DFT results

Compound; Space group; Functional; Result
Ba3Ga2N4; Pnna; r²SCAN, of the electrons alone, at long wavelengths; "refractive index 2.523; birefringence 0.114"
Lu3In3SiF22; R-3, #148; r2SCAN; volume 16 Å³/atom